Simulation summary

121Sb Mössbauer spectroscopy of GaHf5Sb3 (#193) was studied in r²SCAN, where its isomer shift against InSb (Sb) equals 2.08 mm/s, its quadrupole coupling (Sb) equals 1.77 mm/s, its field gradient Vzz (Sb) equals -4.04 ×10²¹ V/m² and its field gradient's asymmetry (Sb) equals 0.79.
Within r2SCAN+rVV10, C9H9CuIN3 (#2) is found to have an energy above hull of 214 meV/atom, a cohesive energy of 4.82 eV/atom, a density of 2.31 g/cm³ and a formation energy with spin-orbit coupling of -0.023 eV/atom.